{"compound": "Zr4PtPd3Si4", "space_group": "Pm", "method": "DFT-PBE", "mean distance from Si to its 9 nearest neighbours [Å]": 2.682}
{"compound": "monoclinic Zr4PtPd3SiGe3", "space_group": "#6", "method": "DFT-PBE", "mean distance from Si to its 9 nearest neighbours [Å]": 2.685, "mean distance from Ge to its 9 nearest neighbours [Å]": 2.725}